DFT results

Ag2PbBi (space group P-6m2) was studied in r2SCAN, where its net magnetic moment μ equals 0.0 μB/atom. Within HSE06, LiCuO2 (space group R-3m) is found to have a net magnetic moment μ of 0.0 μB/atom.